[MACE-MPA-0 (machine-learned potential)] trigonal Nb6C (P-31m, No. 162): lowest zone-center optical phonon frequency (negative if imaginary) = -30.85 1/cm